crystal	case	theory	remark	result
loss of one O atom from adsorbed MoOCl3 to the Mo(110) surface, leaving MoCl3* and O*, at a CH3 precoverage of 7.1 per nm²	in-plane cell area 1.12 nm²	rev-vdW-DF2	this method missed its lab check on clean surfaces' barriers; the saddle has no imaginary mode on a rigid slab; the layer rearranges into a higher form than its reference, and a lower one may exist; further bonds break past the saddle	TS energy vs. gas-phase reactant -2.23 eV; ETS(covered) − ETS(clean), both relative to the gas phase 2.57 eV
reaction Ir(EtCp)(cod)* → Ir(EtCp)* + cod* on Ir(111) precovered with 0.6 (EtCp) per nm²	1.61 nm² cell, cod: 1,5-cyclooctadiene	RPBE//rev-vdW-DF2	a lower path, on which other bonds change too, may exist; DFT didn't follow the whole path	TS energy vs. gas-phase reactant 2.47 eV
dissociation of adsorbed HCOOH to adsorbed HCOO and H on Ru(10-15) with 1.8 preadsorbed acetylacetonate ligands per nm²	1.69 nm² cell, acac: acetylacetonate	r2SCAN+rVV10//rev-vdW-DF2	the same calculation in rev-vdW-DF2 missed its lab check on clean surfaces' barriers; the barrier may be far too high, as the path may not begin at the reactant's lowest pose; any barrier to entering the layer is left out	TS energy vs. gas-phase reactant -1.34 eV
MoO2Br2* → MoO2Br* + Br* on I-precovered, Si-terminated Mo3Si(110) (5.9 I/nm²)	in-plane cell area 1.35 nm²	RPBE//rev-vdW-DF2	the barrier may be far too high, as the path may not begin at the reactant's lowest pose; the layer rearranges into a higher form than its reference, and a lower one may exist; only an estimate, as no saddle converged	TS energy vs. gas-phase reactant 2.15 eV; ETS(covered) − ETS(clean), both relative to the gas phase 3.21 eV
the reaction CH3CH2I* → C2H5* + I* on Rh(111) precovered with 5.0 I per nm²	1.01 nm² cell	RPBE//rev-vdW-DF2	any barrier to entering the layer is left out	TS energy vs. gas-phase reactant 1.60 eV
reaction Ni(EtCp)2* → Ni(cyclo[C(CHCH3)CHCHCHCH])(EtCp)* + H* on Ni/Si-terminated NiSi(111) precovered with 3.9 CH3 per nm²	in-plane cell area 1.54 nm²	optB88-vdW//rev-vdW-DF2	the same calculation in rev-vdW-DF2 missed its lab check on clean surfaces' barriers; any barrier to entering the layer is left out	TS energy vs. gas-phase reactant -0.76 eV
the reaction Cu(Me-amd)* → Cu* + Me-amd* on Al-terminated θ-CuAl2(001) precovered with 2.7 CH3CH(CH2)CH3 per nm²	1.46 nm² cell, Me-amd: N,N'-dimethylacetamidinate	RPBE//rev-vdW-DF2	the saddle has no imaginary mode on a rigid slab; the surface itself rearranges; the search may have missed a lower arrangement of the layer	TS energy vs. gas-phase reactant -2.13 eV
the reaction MoCl4* → MoCl3* + Cl* on Si-terminated Mo5Si3(110)	-	rev-vdW-DF2	this method missed its lab check; the path may not begin at the reactant's pose; it probably has a faster way to split	TS energy vs. gas-phase reactant -3.61 eV
RuCl4* → RuCl3* + Cl* on Ru/Si-terminated RuSi(110) (CsCl-type) with 12.3 H per nm² already adsorbed	in-plane cell area 0.97 nm²	rev-vdW-DF2	this method missed its lab check on clean surfaces' barriers; the saddle has no imaginary mode on a rigid slab; the layer rearranges into a higher form than its reference, and a lower one may exist	TS energy vs. gas-phase reactant -1.91 eV; ETS(covered) − ETS(clean), both relative to the gas phase 2.07 eV